DFT results

r2SCAN+U gives InWO4 [Cmmm] a volume of 12.1 Å³/atom.